Computed values

compound & case & method & O-Ru-O angle [degrees] \\
\hline
gaseous Ru(NH2)(hfac)(CO)2 & name: amidodicarbonyl(hexafluoroacetylacetonato)ruthenium & ωB97X-D3(BJ) & 88 \\